{"formula": "reaction Ir(C2H4)(acac)* → Ir(acac)* + C2H4* on Ir(111)", "case": "acac: acetylacetonate", "xc": "harmonic transition-state theory on optB88-vdW//rev-vdW-DF2", "remark": "the same calculation in rev-vdW-DF2 missed its lab check on barriers; the barrier may be too low, as DFT didn't follow the whole path", "200 °C forward rate constant, log10(k/s⁻¹)": 4.6, "300 °C forward rate constant, log10(k/s⁻¹)": 6.0, "400 °C forward rate constant, log10(k/s⁻¹)": 7.0, "log10 of the site-normalized backward rate constant in s⁻¹ at unit coverages, 300 °C": 7.5}
{"formula": "Ru(CH2CHCH2)(a) → Ru(CH2CHCH)(a) + H(a) on the Ru(0001) facet", "xc": "harmonic transition-state theory on r2SCAN+rVV10//rev-vdW-DF2", "remark": "the same calculation in rev-vdW-DF2 missed its lab check on barriers", "200 °C forward rate constant, log10(k/s⁻¹)": 10.7, "300 °C forward rate constant, log10(k/s⁻¹)": 10.9, "400 °C forward rate constant, log10(k/s⁻¹)": 11.0, "log10 of the site-normalized backward rate constant in s⁻¹ at unit coverages, 300 °C": 7.2}
{"formula": "AlHI(a) → AlI(a) + H(a) on the Mo(110) facet", "xc": "harmonic transition-state theory on optB88-vdW//rev-vdW-DF2", "remark": "the same calculation in rev-vdW-DF2 missed its lab check on barriers; an adsorbate has partly split", "200 °C forward rate constant, log10(k/s⁻¹)": 12.7, "300 °C forward rate constant, log10(k/s⁻¹)": 12.8, "400 °C forward rate constant, log10(k/s⁻¹)": 12.8}
{"formula": "SiH2F2* → SiHF2* + H* on the Si-terminated (10-11) surface of hexagonal MoSi2", "xc": "harmonic transition-state theory on RPBE//rev-vdW-DF2", "remark": "the saddle is mainly another motion than the bond's breaking", "200 °C forward rate constant, log10(k/s⁻¹)": 6.9, "300 °C forward rate constant, log10(k/s⁻¹)": 7.7, "400 °C forward rate constant, log10(k/s⁻¹)": 8.3, "log10 of the probability of reaction per surface impingement from the gas at 300 °C": -8.3}
{"formula": "reaction of adsorbed cyclo[CCH2CH2CHCHCH2CHCH] with adsorbed O to adsorbed cyclo[CCCH2CH2CHCHCH2CH] and OH on Rh(211)", "xc": "harmonic transition-state theory on r2SCAN+rVV10//rev-vdW-DF2", "remark": "the same calculation in rev-vdW-DF2 missed its lab check on barriers; the slab's lower magnetic state isn't used", "log10 of the forward rate constant in s⁻¹ at 200 °C, per site at unit coverages": 2.3, "log10 of the forward rate constant in s⁻¹ at 300 °C, per site at unit coverages": 4.2, "log10 of the forward rate constant in s⁻¹ at 400 °C, per site at unit coverages": 5.5, "log10 of the site-normalized backward rate constant in s⁻¹ at unit coverages, 300 °C": -0.2}
{"formula": "the reaction CH3OH* → CH3* + OH* on Ni(111)", "xc": "harmonic transition-state theory on r2SCAN+rVV10//rev-vdW-DF2", "remark": "the same calculation in rev-vdW-DF2 missed its lab check on barriers", "200 °C forward rate constant, log10(k/s⁻¹)": -4.7, "300 °C forward rate constant, log10(k/s⁻¹)": -1.7, "400 °C forward rate constant, log10(k/s⁻¹)": 0.5, "log10 of the site-normalized backward rate constant in s⁻¹ at unit coverages, 300 °C": -11.0, "log10 of the probability of reaction per surface impingement from the gas at 300 °C": -11.5}
{"formula": "the reaction Al(CH3)3* → Al(CH3)2* + CH3* on Al/Ni-terminated NiAl(110) precovered with 1.2 acac per nm²", "case": "1.64 nm² cell, acac: acetylacetonate", "xc": "harmonic transition-state theory on optB88-vdW//rev-vdW-DF2", "remark": "the same calculation in rev-vdW-DF2 missed its lab check on clean surfaces' barriers; may be too fast, as any rise to the separated fragments isn't counted", "200 °C forward rate constant, log10(k/s⁻¹)": 11.1, "300 °C forward rate constant, log10(k/s⁻¹)": 11.6, "400 °C forward rate constant, log10(k/s⁻¹)": 11.8, "log10 γ (reaction probability per gas-phase collision with the surface, no blocking by the layer, 300 °C)": 0.0}